First-principles data

A sheet of SnAu2F8 (space group P-1) (1 layer) was studied in rVV10, where its electron affinity (EA) equals 7.51 eV.

Within LDA, the Ag<sub>2</sub>CdGeSe<sub>2</sub>Te<sub>2</sub>(110) surface (space group Fmm2, orthorhombic) (film 9.2 angstroms in thickness) is found to have an electron affinity (EA) of 4.53 eV.

Within HISS, the neutral Te<sub>Se</sub> defect in a sheet of Te<sub>2</sub>As<sub>2</sub>Se (60 atoms per supercell) is found to have an electron affinity (EA) of 3.96 eV.

the Ag<sub>3</sub>PTe<sub>4</sub>(100) surface (space group Pmn2<sub>1</sub>, orthorhombic) (film 17.3 angstroms in thickness) was studied in r²SCAN, where its electron affinity (EA) equals 3.95 eV.

A sheet of ScInS3 (space group Cmc21) (1 layer) was studied in HISS, where its electron affinity (EA) equals 4.02 eV.

The (100) surface of Mg2CdSe2Te (space group Cmc21) (19.6 Å film) was studied in PBEsol+D3, where its electron affinity (EA) equals 3.60 eV.

Within GGA-PBEsol, the Sn<sub>5</sub>Se<sub>4</sub>(010) surface (space group P2<sub>1</sub>/c, monoclinic) (film 11.4 angstroms in thickness) is found to have an electron affinity (EA) of 4.23 eV.

Within GGA-PBEsol, the MnK2H6(110) surface (space group Fm-3m, #225) (8.6 Å thin film) is found to have an electron affinity (EA) of 3.69 eV.

the Ta<sub>3</sub>O<sub>7</sub>F(010) surface (space group Cmmm, orthorhombic) (film 16.0 angstroms in thickness) was studied in r²SCAN, where its electron affinity (EA) equals 3.04 eV.

The (001) surface of CdAs2 (space group P41212) (5.1 Å film) was studied in r2SCAN+D3(BJ), where its electron affinity (EA) equals 3.34 eV.

Within HSE06, the (10-10) surface of Ge5Si (space group P-62m) (11.9 Å film, hydrogen-capped) is found to have an electron affinity (EA) of 3.24 eV.

Within HISS, the MgCdS<sub>2</sub>(010) surface (space group Pmc2<sub>1</sub>, orthorhombic) (film 21.1 angstroms in thickness) is found to have an electron affinity (EA) of 3.65 eV.

Within HSE12, the (010) surface of Ca2GaGeAs (space group P21/m) (8.3 Å film) is found to have an electron affinity (EA) of 3.50 eV.

Within HLE16, the CsBH<sub>4</sub>(110) surface (space group F-43m, cubic) (film 12.8 angstroms in thickness) is found to have an electron affinity (EA) of 1.29 eV.

Within LAK, the (110) surface of PbBiO2Cl (space group Cmcm) (5.1 Å film) is found to have an electron affinity (EA) of 2.15 eV.

the CsLiTeCl<sub>6</sub>(11-20) surface (space group P312, trigonal) (film 6.6 angstroms in thickness) was studied in HSE06, where its electron affinity (EA) equals 4.62 eV.